Calculated properties

## Mo2C (P-31m)
MACE-MPA-0 (machine-learned potential) results
formation energy from the elements: -0.2 eV per atom
measured: Mo2C (hexagonal, P63/mmc): formation enthalpy -11 kcal/mol

## trigonal YAl3In2N6 (P3m1)
PET-MAD-S 1.6 (machine-learned potential) results
K_0: 211 GPa